[r2SCAN+rVV10] Cu2SnTe3 (#44): stiffness matrix element C44 = 32.4 GPa, stiffness matrix element C55 = 31.5 GPa, stiffness matrix element C66 = 14.9 GPa